Calculated properties

- GaSb (F4̄3m), Fe substituting for Ga at the Sb core of a 90° Shockley partial, Burgers vector 1/6⟨112⟩, line along ⟨110⟩, glide plane (111), core structure: glide set, with the double-period reconstruction, one defect per 17.3 Å of line: r²SCAN distance between Fe and its closest neighboring atom at the core, charge -1 2.63 Å, Löwdin atomic charge of Fe at the dislocation core (defect charge state -1) 0.84 e, Hirshfeld-projected atomic moment of iron at the dislocation core for defect charge -1 3.31 Bohr magnetons, distance from the dislocation core center to the most stable site, q = -1 0.6 Å, percentage excess in Voronoi volume, in the pristine core, at its preferred site in charge state -1 2.0 %